Pt₂RbS₃ (R3̄m), cobalt on the platinum site (Co(Pt)) (6-fold site), sublattice concentration 1/8 / PET-OMat-S (machine-learned potential) / substitution energy: 0.50 eV
SnGa₂Au₅La (P4/mmm), neutral tin monovacancy (V(Sn)), 36-atom simulation cell, with respect to the elemental phases / AM05 (remark: doubtful: it includes the strain energy of another functional's geometry) / formation energy: 1.52 eV
MgAuF5 (P-1), neutral F vacancy (site 2 of 3), 28-atom cell / DFT-PBEsol / mean outward shift of the defect site's first shell of neighbours: 0.138 Å / largest shift of a host atom: 0.266 Å
ordered Cd₀.₇₅Zn₀.₂₅Se (Amm2) / DFT-PBEsol / calculated widest gap near the Fermi level: 0.532 eV / calculated gap between filled and empty levels: 0.532 eV
VTiMnSe₄ (P1), ruthenium on the titanium site (Ru(Ti)), sublattice concentration 1/4 / DFT-r2SCAN / substitution energy: 2.85 eV
Ti9Ta2Pd16 (Cm), close pair / PET-OMat-S (machine-learned potential) / interaction energy of the pair (negative for attraction): -0.229 eV
Pd₃Se₄ (C2/m) / SevenNet-0 (machine-learned potential) / volume: 19.7 Å³ per atom
Y3Cu2Zn4, (001) film, about 8 Å thick (on the ordered crystal's own axes), with Sc for the outermost Y / DFT (LDA) / work function: 3.94 eV
Ga2AlInP3As (Cm) / PET-OMat-S+D3(BJ) (machine-learned potential) / shear modulus (Hill average): 39.23 GPa / Young's modulus (Hill average): 100.1 GPa / energy of mixing from Ga2Al2P3As and Ga2In2P3As in the Cmm2 structure: 4.890 meV/atom / Poisson's ratio (Hill average): 0.275 / Vickers hardness (empirical estimate): 5.924 GPa / longitudinal speed of sound in a polycrystal: 5.477 km/s
Ti3Ni (Cmcm), (001) surface, 6.1 Å film / DFT-r2SCAN / surface energy: 2.19 J/m²
Zr3MoRh2 (P4/mmm), neutral Mo-on-Zr antisite (8-fold site), 24-atom cell, from the pure elements / DFT-PBEsol / formation energy: 2.63 eV
Ga₂IrZr (Cmcm), (110)-oriented surface, film thickness 7.7 Å / DFT-r2SCAN / work function: 3.45 eV
pašavaite (Pb₂Pd₃Te₂) / HISS / density of states within about 0.4 eV of the Fermi level: 0.231 states/eV per atom
Sr₂SI₂ (C2/m) / HSE06+D3 / hole mass (harmonic mean over directions): 0.739 m_e
Ge₆Si₅C (Pm), phosphorus on the silicon site (P(Si)) (site 2 of 5), sublattice concentration 1/10 / DFT-HSE06 / substitution energy: 0.22 eV
ZrAg₂Sr₂S₅ (C2/m), (010)-oriented surface, film thickness 5.8 Å / DFT-HSE06 / mean distance to the nearest neighbour: 2.518 Å / distance between the film's outermost nuclei: 5.086 Å / shortest distance between two atoms: 2.351 Å
Zr₂HfS₆ (P3̄1m), sheet, 1-layer / HSEsol / calculated smallest direct gap: 2.493 eV
IrGe4 (P3121), Sn substituting for Ir, 1 in 6 / DFT-HSE06 (remark: doubtful: it includes the strain energy of another functional's geometry) / substitution energy: 4.00 eV
ordered PdIn₀.₇₅Al₀.₂₅ (P4/mmm), (110)-oriented surface, film thickness 8.9 Å / DFT-r2SCAN / work function: 4.57 eV
ZnCuMg₄ (I422), (100)-oriented surface, film thickness 13.1 Å / DFT-HSE06 (remark: doubtful: it includes the strain energy of another functional's geometry) / surface energy: 0.96 J/m²
Ni₄HfP₂ (P4₂/mnm), neutral phosphorus on the nickel site (P(Ni)), calculated in a cell of 28 atoms / r2SCAN+rVV10 / density of states within about 0.4 eV of the Fermi level: 0.548 states/eV per atom
Pb4Hg4Se7S (P3m1) / PET-MAD-S 1.6 (machine-learned potential) / volume: 29.8 Å³ per atom
Sb4Se3Te3, sheet / DFT (LDA) (remark: doubtful) / ionization potential: 5.44 eV
Mg2GeO4 (Fddd), (001) surface, 5.4 Å film / r2SCAN+D3(BJ)-ATM / calculated smallest direct gap: 3.723 eV [experimental value: Mg2GeO4 (spinel, Fd-3m): optical gap = 5.1 eV (film, spectroscopic ellipsometry)]
Si₂C (disilicon carbide) (I4₁/amd) / DFT-PBEsol / density of states within about 0.2 eV of the Fermi level: 0.218 states/eV per atom
ZrTi2TaGe2 (P4mm), neutral Ti vacancy, 24-atom cell / r2SCAN+SOC / density of states within about 0.4 eV of the Fermi level: 0.702 states/eV per atom
Au2AlGaGe2Se8 (C2) / r2SCAN+D3(BJ) / mean electron effective mass: 0.15 electron masses
Mo₃NbS₇Se (Pm) / rev-vdW-DF2 (remark: doubtful) / density of states within about 0.4 eV of the Fermi level: 0.271 states/eV per atom
Au₃Rh₂Y₃, (10-10) film, ~12 Å thick, indexed on the ordered crystal's axes / DFT (LDA) / work function: 3.72 eV
Hg₂Mg₂SeTe₃ (Pm) / PET-MAD-S 1.6 (machine-learned potential) / volume: 32.9 Å³ per atom
Cu₂TlKCl₄ (I222) / N12 (remark: doubtful: it includes the strain energy of another functional's geometry) / formation energy: -0.93 eV per atom
CrRu2 (Pnma), (100) surface, 5.1 Å film / DFT (LDA) / density of states within about 0.2 eV of the Fermi level: 1.248 states/eV per atom